Simulation summary

When Cs₄Bi₂O₅ (space group #8) is calculated with r²SCAN+rVV10, the conduction-band effective mass at 7° from [101] is 0.79 mₑ, the conduction-band effective mass at 20° from [101̄] is 1.3 mₑ and the conduction-band effective mass along b is 5.2 mₑ.
When Li₂MnCl₅ (space group #8) is calculated with r²SCAN+SOC, the anisotropy constant K is 0.31 MJ/m³ and the magnetic anisotropy energy (MAE) is 0.36 meV per magnetic atom.
We ran r²SCAN on Mo₂Ga₃Al₄ (space group #12) and found that its number of electrons in occupied 4d states per Mo atom is 5.7, its band center ε_4d − E_F of occupied Mo states is -2.56 eV, its number of electrons in occupied 4s states per Ga atom is 1.0, its band center ε_4s − E_F of occupied Ga states is -7.02 eV, its number of electrons in occupied 4p states per Ga atom is 2.1 and its band center ε_4p − E_F of occupied Ga states is -4.59 eV.
When Rb₂CeAcTe₄ (space group #10) is calculated with r²SCAN+rVV10, the atomic volume is 41 Å³ per atom.